{"compound": "amorphous InGaZnO₄", "system": "Zn atom (bonded to 5 O; 2.74 Å from the defect) at interstitial H (charge +1; as a hydroxyl; nearest metals Ga at 2.3 Å, Zn at 2.5 Å, Zn at 2.5 Å, In at 2.6 Å and Zn at 2.7 Å)", "method": "DFT (r2SCAN)", "remark": "such values missed their lab check; a learned potential made the glass", "quadrupole coupling C_Q of ⁶⁷Zn [MHz]": -15.1, "field-gradient asymmetry η": 0.54}